Simulation summary

* protonolysis reaction Co(CH2CHCH2)(CO)3 + (CH3)2NNH2 → Co(CH3N(CH3)NH)(CO)3 + CH3CHCH2 in the gas phase: ωB97X-D3(BJ) Co-N distance (new bond in the first product) 1.92 Å, Co-N Mayer bond order (new bond in the first product) 1.29, Hirshfeld charge on the Co in the first product -0.03 e, H-C distance (new bond in the second product) 1.10 Å, H-C Mayer bond order (new bond in the second product) 0.96